DFT results

r2SCAN meta-GGA run on Pt3Pd2In (Fddd, orthorhombic), external pressure of 2.5 GPa finished: volume = 15.6 Å³ per atom
PBEsol+DMFT run on Fe4Cd3Ge (P4/mmm, tetragonal) finished: highest long-lived on-site d-electron moment in the paramagnetic (PM) phase = 2.325 μ_B, largest instantaneous d-electron local moment = 2.551 μ_B
PET-OMAD-S+D3(BJ) (machine-learned potential) run on P3Cl14Br (I4/m, tetragonal) (remark: without LO-TO splitting) finished: ω_max(Γ) = 610 cm-1
HSE06 hybrid DFT run on LiCu2TaSeS3 (C2, monoclinic) finished: energy relative to the Cm ordering = 1.185 meV per atom